Calculated properties

- amorphous SiO2 network, reaction Si-O + CH3OH → Si-OCH3 + H-O of one molecule with one Si-O bond, product state for one 1.64 Å Si–O bond chosen for a low-energy transition state, attacked Si bonded to 4 O, leaving O bonded to 2 Si with a bond angle of 128°: r2SCAN+rVV10 (remark: a learned potential made the glass) distance from the attacked Si to the leaving O 3.42 Å, distance from the attacked Si to the molecule's O 1.63 Å, distance from the molecule's O to the transferred H 1.65 Å, distance from the leaving O to the transferred H 0.98 Å
- methylated silica glass (SiCOH) with three Si atoms for every two methyl groups (simulation cell Si27C18O45H54), reaction Si-O + H2O → Si-OH + H-O of one molecule with one Si-O bond, one site picked for a low TS, d(Si–O) = 1.61 Å, CN(attacked Si) = 4 O, CN(leaving O) = 2 Si, θ(Si–O–Si) = 133°, pre-reactive complex: r2SCAN+rVV10 (remark: the glass is a bond-switching model) distance from the attacked Si to the leaving O 1.61 Å, distance from the attacked Si to the molecule's O 3.18 Å, distance from the molecule's O to the transferred H 0.97 Å, distance from the leaving O to the transferred H 2.96 Å
- amorphous Si2N2O network, reaction Si-O + H2 → Si-H + H-O of one molecule with one Si-O bond, unreacted molecule next to one representative bond, d(Si–O) = 1.64 Å, ∠Si–O–Si = 157°, attacked Si bound to 1 O + 3 N, leaving O to 2 Si: r2SCAN+rVV10 (remark: a learned potential made the glass) distance from the attacked Si to the leaving O 1.64 Å, distance from the attacked Si to the molecule's attacking H 2.86 Å, distance from the molecule's attacking H to the transferred H 0.74 Å, distance from the leaving O to the transferred H 2.75 Å
- B/P co-doped amorphous silica (3 B and 2 P per 14 Si, Si28B6P4O75 supercell), reaction Si-O + H2O → Si-OH + H-O of one molecule with one Si-O bond, one 1.64 Å bond taken as typical, in a 128° Si–O–Si linkage with 4 O on the attacked Si and 2 Si on the leaving-group O, reactant state with the molecule nearby: r2SCAN+rVV10 (remark: the glass is a bond-switching model) distance from the attacked Si to the leaving O 1.65 Å, distance from the attacked Si to the molecule's O 3.86 Å, distance from the molecule's O to the transferred H 0.97 Å, distance from the leaving O to the transferred H 2.18 Å